First-principles data

Task: estimate the r2SCAN result for Ba6Ge14OsSi9O54 (Pm).
Answer: magnetic moment per atom 0.0 Bohr magnetons per atom

Task: estimate the r2SCAN result for tetragonal Sr$_{3}$Al$_{2}$O$_{6}$ (No. 139).
Answer: magnetic moment per atom 0.0 Bohr magnetons per atom

Q: What does PBEsol give for hexagonal Sc$_{2}$InN (No. 194)?
A: The ΔH$_{f}$ is -1.3 eV atom⁻¹.

Task: estimate the r2SCAN result for hexagonal YAuO$_{2}$ (No. 194).
Answer: shear modulus 28 GPa and E-modulus 78 GPa